formula; space group; case; theory; axial stress under uniaxial loading (tensile positive) [GPa]
Mn2GeSe4; I-42m; -1.6% uniaxial strain parallel to [001]; PBEsol; -0.319